Computed values

Compound, Space group, Case, Method, Remark, Result
Cd1 N2 Si1, Pna21, sulfur at the silicon position, the study of a defect in HSE06 (with r²SCAN's lattice and size correction), -, "defect's donor level by HSE06, below the conduction-band bottom 0.13 eV"
Au1 Ca16 O32 Si7, Cm, -, r2SCAN meta-GGA, -, shear modulus 47 GPa; Young's modulus 120 GPa
B6 Na1, Pm-3m, -, DFT (PBEsol), -, formation energy 0.02 eV/atom
N2 Tm3, P-3m1, (0001) surface, r²SCAN+D4, -, work function 4.18 eV
La4 Sb3 Te1, I4/mmm, (001) surface, r2SCAN meta-GGA, "on the La2SbTe side of (001), next to La and Sb", barrier to splitting gaseous H2 in r2SCAN 1.31 eV; energy of H2's fragments side by side in r2SCAN 0.90 eV
Ca2 Ni3 O8, C2/m, -, r²SCAN+U, -, elongation of the equilibrium shape 1.26; flatness of the equilibrium shape 1.174; share of the equilibrium shape on its main form of face 46 %; mean surface energy of the equilibrium shape 1.31 J/m²; formation energy of a 5 nm particle -1.470 eV per atom; sphericity of the equilibrium shape 0.90
BaCa2O3, P-3m1, K on Ba's site, "r²SCAN, against HSE06's band edges", -, "defect's acceptor level, above the valence-band top 0.58 eV; defect's deepest level, from the nearer band edge 0.58 eV"
Co1 In2 Sc3, P4/mmm, -, r2SCAN meta-GGA, -, bulk modulus 80 GPa
Ba2Ga2O5, Pbca, interstitial O, r2SCAN meta-GGA, -, binding energy of one added O atom -0.78 eV; volume that one added O atom takes up 14.5 Å³; change of the cell's net moment with one O atom added 0.00 μB
Ta4VGe3, I4/mcm, "(110) surface, slab: large", r2SCAN meta-GGA, -, adsorption energy of N by r2SCAN -2.56 eV
Ag1 Cu4 Zn5, P4/mmm, (001) surface, r2SCAN meta-GGA, -, surface energy 1.14 J/m2
Cu3 Te4 V1, P-43m, nickel at the copper position, "the study of a defect (r²SCAN, along one configuration coordinate)", -, room-temperature width of the acceptor's emission band 0.13 eV